DFT results

Compound, Space group, Case, Functional, Remark, Result
ordered Cs2SrCl2I0.5Br1.5, Amm2, -, rSCAN, doubtful, hole mass (harmonic mean over directions) 2.235 m_e
Pb4P5N3, R3, -, GGA-PBEsol, -, volume 20.6 Å³/atom
B2AsBi, R3m, +2% uniaxial strain along [11-20], GGA-PBEsol, -, computed band gap 0.00 eV
Rh5Co3, P4/mmm, -, r²SCAN, doubtful, elastic constant C44 149.4 GPa; Poisson's ratio (Hill average) 0.296; longitudinal speed of sound in a polycrystal 5.675 km/s; transverse speed of sound in a polycrystal 3.053 km/s; elastic Debye temperature 431.2 K